amorphous Mg0.9Ge0.1O0.67N0.29 on Si | r2SCAN (remark: a learned potential made the glass; this method failed its lab check) | insulator density: 3.071 g/cm³ | insulator's optical permittivity: 3.488
amorphous Si1O0.44N1.04 on GaSb | r2SCAN (remark: a learned potential made the glass; this method failed its lab check) | insulator density: 2.609 g/cm³ | insulator's optical permittivity: 3.225
Mg₀.₆Sc₀.₄O₁.₂–GaN interface | r2SCAN (remark: a learned potential made the glass) | insulator density: 3.260 g/cm³ | insulator's optical permittivity: 3.437
Y₀.₆Be₀.₄O₁.₃–4H-SiC interface | r2SCAN (remark: a learned potential made the glass) | insulator density: 4.478 g/cm³ | insulator's optical permittivity: 3.531
Sc₀.₆Ge₀.₄O₁.₂₄N₀.₃₁–4H-SiC interface | r2SCAN (remark: a learned potential made the glass) | insulator density: 3.868 g/cm³ | insulator's optical permittivity: 3.960
Er₀.₅Sc₀.₅O₀.₉₁N₀.₃₉–GaAs interface | r2SCAN (remark: a learned potential made the glass; this method failed its lab check) | insulator density: 6.515 g/cm³ | insulator's optical permittivity: 4.816
P₀.₈Y₀.₂O₂.₃–3C-SiC interface | r2SCAN (remark: a learned potential made the glass; this method failed its lab check) | insulator density: 2.424 g/cm³ | insulator's optical permittivity: 2.179
Er₀.₇Zn₀.₃O₁.₃₅–Si interface | r2SCAN (remark: a learned potential made the glass; this method failed its lab check) | insulator density: 8.138 g/cm³ | insulator's optical permittivity: 3.848
Ta₀.₈B₀.₂O₂.₃–GaN interface | r2SCAN (remark: a learned potential made the glass) | insulator density: 6.099 g/cm³ | insulator's optical permittivity: 3.602
Sc₀.₆Y₀.₄O₁.₅–GaN interface | r2SCAN (remark: a learned potential made the glass) | insulator density: 4.289 g/cm³ | insulator's optical permittivity: 4.027
La₀.₆Ca₀.₄O₁.₃–Ge interface | r2SCAN (remark: a learned potential made the glass; this method failed its lab check) | insulator density: 4.748 g/cm³ | insulator's optical permittivity: 3.702
B₀.₇Sc₀.₃O₁.₅–4H-SiC interface | r2SCAN (remark: a learned potential made the glass) | insulator density: 2.281 g/cm³ | insulator's optical permittivity: 2.576